Computed values

## manganese tetraboride (Pnnm, orthorhombic), +1% biaxial strain in the (100) plane
PET-OMat-S (machine-learned potential) results
strain energy per atom: 2.880 meV/atom
mean in-plane normal stress in the tension-positive convention: 6.255 GPa

## Sr3GeO (Pnma, orthorhombic), +1.2% uniaxial strain along [010]
GGA-PBEsol results
strain energy per atom: 0.925 meV/atom
axial stress under uniaxial loading (tensile positive): 0.991 GPa

## ScZnGaO4 (R3m), -1.2% biaxial strain in the (0001) plane
PET-OMAD-S+D3(BJ) (machine-learned potential) results
strain energy per atom: 3.182 meV/atom
mean in-plane normal stress in the tension-positive convention: -3.900 GPa

## rock-salt zinc oxide (Fm-3m, cubic), -1.5% uniaxial strain along [111]
rigid-ion Morse (force field) results
strain energy per atom: 1.935 meV/atom
axial stress under uniaxial loading (tensile positive): -4.527 GPa